Task: estimate the r²SCAN result for Mg4NiAg2 (R-3m, #166).
Answer: plasma energy ħω_p 5.48 eV, Fermi-surface rms average of v_F 7.36 ×10⁵ m/s, λ × ρ_0 12.8 ×10⁻¹⁶ Ω m², min. plasma freq. 4.64 eV, largest principal value of ω_p 5.86 eV and ρλ product along the best axis 11.6 ×10⁻¹⁶ Ω m²

Task: estimate the r2SCAN+rVV10 result for TmScIn2Te4 (P2/m, #10).
Answer: plasma energy ħω_p 0.78 eV, Fermi-surface rms average of v_F 2.89 ×10⁵ m/s, λ × ρ_0 321 ×10⁻¹⁶ Ω m², min. plasma freq. 0.76 eV, largest principal value of ω_p 0.80 eV and ρλ product along the best axis 271 ×10⁻¹⁶ Ω m²

Task: estimate the r²SCAN result for Sr2Ag2Au4Al (I4/mmm).
Answer: plasma energy ħω_p 5.84 eV, Fermi-surface rms average of v_F 9.40 ×10⁵ m/s, λ × ρ_0 14.2 ×10⁻¹⁶ Ω m², min. plasma freq. 5.40 eV, largest principal value of ω_p 6.05 eV and ρλ product along the best axis 13.6 ×10⁻¹⁶ Ω m²

Q: What does r²SCAN give for La2Ni3As (Fmmm, #69)?
A: The plasma energy ħω_p is 2.23 eV, the Fermi-surface rms average of v_F is 2.85 ×10⁵ m/s, the λ × ρ_0 is 30.7 ×10⁻¹⁶ Ω m², the min. plasma freq. is 1.98 eV, the largest principal value of ω_p is 2.35 eV and the ρλ product along the best axis is 24.9 ×10⁻¹⁶ Ω m².